Q: What does r2SCAN on r2SCAN+rVV10 geometries give for a C atom (bonded to F and 2 C; one of 2 alike) of intact adsorbed hexafluorobutadiene on bare CoSi2(111), ending in a Si-Co-Si trilayer (coverage 0.91 per nm²) (remark: at best metastable, as a reacted form is lower)?
A: The ground-state Bader charge of C is 0.59 e, the final-state partial charge on C from Bader analysis, including the charge of the core hole is -0.49 e and the Bader electrons gained by the adsorbate upon core-hole creation (overestimates the charge transfer) is 0.62.